{"compound": "Ta4Cu3PtAl8", "space_group": "Immm", "method": "PET-OMat-S (machine-learned potential)", "remark": "doubtful: the cell and its end members may not have kept one structure", "mixing energy relative to TaCuAl2 and TaPtAl2 in the I4/mmm structure [meV atom⁻¹]": 8.219}
{"compound": "Ta2WSi6", "space_group": "C222", "method": "PET-OMat-S (machine-learned potential)", "volume [A^3/atom]": 14.3}
{"compound": "4H-ZnS", "system": "Cl atom occupying a S lattice site (Cl_S) (site 2 of 2), 25% Cl doping, +2.4% biaxial strain in the (0001) plane", "method": "DFT-HSE06", "remark": "doubtful", "net spin magnetization integrated over the cell [μB]": 0.125, "maximum local spin moment [μB]": 0.048}
{"compound": "GeBiSbTe4", "space_group": "R3m", "system": "sheet, 2 layers", "method": "r2SCAN+rVV10", "remark": "doubtful: the gap is so narrow that the bands may be crossed or inverted", "calculated bandgap energy [eV]": 0.08, "measured": "bulk GeBiSbTe4 (trigonal, R-3m): band gap = 0.2 eV"}